## amorphous HfO2 with 6.7×10¹⁴ OH/cm², reaction BCl3 → BCl2* + Cl*, 1.19 nm² cell
r2SCAN+rVV10 results
remark: one patch of a glass that a learned potential made; other bonds change too
dTS(B–O) of the bond formed in the reaction: 1.35 Å
dTS(Cl–Hf) of the bond formed in the reaction: 2.73 Å
B–Cl separation at the saddle point for the bond that breaks: 2.47 Å
TS imaginary frequency (lower bound): 99 cm^-1